First-principles data

Q: What does r2SCAN+rVV10 give for a-Nb–Pb–Si–Te–O (11.2 at.% Nb, 10.5 at.% Pb, 2.4 at.% Si, 10.8 at.% Te and 65 at.% O) (remark: a learned potential made the glass)?
A: The dens. is 5.737 g/cm3, the Young's modulus is 41.0 GPa, the mean cationic coordination number ⟨CN⟩ is 5.04, the bond length averaged over all bonds is 2.134 angstrom and the energy of formation is -2.00 eV per atom.

Task: estimate the r2SCAN meta-GGA result for a-Ta–Zr–O (22.7 at.% Ta, 6.8 at.% Zr and 70.5 at.% O) (remark: a learned potential made the glass).
Answer: static dielectric constant 19.9

Task: estimate the r2SCAN with HSE06's shift result for a-Si–Ca–P–O (18.9 at.% Si, 15.1 at.% Ca, 3.8 at.% P and 62.3 at.% O) (remark: a learned potential made the glass).
Answer: calculated optical band gap E_g from the Tauc plot 6.62 eV and n (λ = 633 nm) 1.606

Task: estimate the r2SCAN meta-GGA result for amorphous Ge25Sb8Se50Te17 (remark: a learned potential made the glass).
Answer: static dielectric constant 13.9

Task: estimate the r2SCAN with HSE06's shift result for a-Al–Ba–Si–Ca–O (16.2 at.% Al, 14.1 at.% Ba, 6.4 at.% Si, 6 at.% Ca and 57.3 at.% O) (remark: a learned potential made the glass).
Answer: calculated optical band gap E_g from the Tauc plot 5.39 eV and n (λ = 633 nm) 1.712

Task: estimate the r2SCAN with HSE06's shift result for amorphous Si55Y28Al17 oxynitride with 32% N (remark: a learned potential made the glass).
Answer: calculated optical band gap E_g from the Tauc plot 4.92 eV and n (λ = 633 nm) 1.846

Task: estimate the r2SCAN with HSE06's shift result for a-Al–B–Si–O (28.2 at.% Al, 6.7 at.% B, 4.3 at.% Si and 60.9 at.% O) (remark: a learned potential made the glass).
Answer: calculated optical band gap E_g from the Tauc plot 5.96 eV and n (λ = 633 nm) 1.622

Q: What does r2SCAN meta-GGA give for amorphous Si40Al31Hf29 oxynitride with 39% N (remark: a learned potential made the glass)?
A: The static dielectric constant is 11.5.

Q: What does r2SCAN+rVV10 give for amorphous Sb31As13Se56 (remark: a learned potential made the glass)?
A: The dens. is 5.071 g/cm3, the Young's modulus is 19.2 GPa, the CN_avg is 2.54, the bond length averaged over all bonds is 2.600 angstrom and the energy of formation is -0.138 eV per atom.

Q: What does a learned potential give for a-Al–Si–O (25.6 at.% Al, 12 at.% Si and 62.4 at.% O)?
A: The dens. is 2.676 g/cm3, the total atomic number density is 79.55 atoms/nm³ and the mean cationic coordination number is 4.282.

Q: What does r2SCAN+rVV10 give for a-Al–La–O–N (32.9 at.% Al, 9.8 at.% La, 43.5 at.% O and 13.7 at.% N) (remark: a learned potential made the glass)?
A: The dens. is 4.063 g/cm3, the Young's modulus is 125 GPa, the mean cationic coordination number ⟨CN⟩ is 4.75, the bond length averaged over all bonds is 2.051 angstrom and the energy of formation is -2.85 eV per atom.

Task: estimate the r2SCAN with HSE06's shift result for a-Al–Si–B–Ba–O (12.5 at.% Al, 11.7 at.% Si, 8.6 at.% B, 6.2 at.% Ba and 61.1 at.% O) (remark: a learned potential made the glass).
Answer: calculated optical band gap E_g from the Tauc plot 6.53 eV and n (λ = 633 nm) 1.564